Simulation summary

When monoclinic Ag3MnCl8 (No. 12) is calculated with r²SCAN+U+rVV10, the electronic DOS at the Fermi energy is 0.39 per eV per atom.
We ran r²SCAN on rhombohedral Sc2Mg2Zn15 (No. 166) and found that its free-carrier plasma energy without interband screening is 4.29 eV, its minimum Drude plasma frequency over polarization directions is 4.20 eV, its lowest-energy plasmon is 12.68 eV, its solar absorptance of an opaque sample is 35 %, its daylight transmittance of a 10 nm film is 12 % and its hyperbolic spectral bandwidth Δ(ħω) is 0.00 eV.